When GeSnTe2 (P4/mmm) (+4.5% shear strain between [001] and [110]) is calculated with LDA, the strain energy is 4.029 meV per atom and the shear stress is 1.008 GPa.

When Cs₃AuGe₄ (cesium gold germanide) (Pmmn, orthorhombic) (-1% uniaxial strain along [010]) is calculated with r2SCAN, the strain energy is 0.350 meV per atom and the tension-positive uniaxial stress is -0.222 GPa.

We ran PBEsol on BaCu2O2 (I41/amd) (+3% uniaxial strain along [001], other dimensions held) and found that its strain energy is 5.539 meV per atom and its tension-positive uniaxial stress is 4.202 GPa.

We ran PBEsol on Fe3CoPt2 (P2/m) (-2.4% biaxial strain in the (010) plane) (remark: doubtful) and found that its strain energy is 18.09 meV per atom.

We ran HSE06 on ordered Sn₀.₁₈₇₅Ge₀.₇₅Si₀.₀₆₂₅ (R3m, rhombohedral) (+0.8% biaxial strain in the (0001) plane) and found that its strain energy is 1.636 meV per atom and its mean in-plane stress (negative in compression) is 1.255 GPa.

We ran SevenNet-0 (machine-learned potential) on V2Au (C2/m) (-0.5% biaxial strain in the (100) plane) and found that its strain energy is 0.284 meV per atom and its mean in-plane stress (negative in compression) is -0.623 GPa.

We ran EAM (force field) on MoFe₄Au intermetallic (F4̄3m, cubic) (+2% biaxial strain in the (001) plane) and found that its strain energy is 9.192 meV per atom and its mean in-plane stress (negative in compression) is 5.485 GPa.

We ran PET-OMAD-S (machine-learned potential) on Ti2MoWAg6Al6 (Fmmm) (+1.2% uniaxial strain along [010]) and found that its strain energy is 0.605 meV per atom and its tension-positive uniaxial stress is 1.118 GPa.

When Y₂AgCd intermetallic (P4/mmm, tetragonal) (+1.2% biaxial strain in the (001) plane) is calculated with MACE-MPA-0 (machine-learned potential), the strain energy is 1.617 meV per atom and the mean in-plane stress (negative in compression) is 0.861 GPa.

We ran MACE-MPA-0 (machine-learned potential) on LaY₃Ag₄O₄ (lanthanum yttrium silver oxide) (I4mm, tetragonal) (-1% biaxial strain in the (100) plane) and found that its strain energy is 1.882 meV per atom and its mean in-plane stress (negative in compression) is -1.582 GPa.

When 1T-PdSe2 (P-3m1) (+1.2% uniaxial strain along [0001]) is calculated with MACE-MPA-0 (machine-learned potential), the strain energy is 0.292 meV per atom and the tension-positive uniaxial stress is 0.362 GPa.

We ran mBEEF on RbKCdO₂ (rubidium potassium cadmium oxide) (I4mm, tetragonal) (+3% biaxial strain in the (001) plane, other dimensions held) and found that its strain energy is 5.686 meV per atom and its mean in-plane stress (negative in compression) is 1.331 GPa.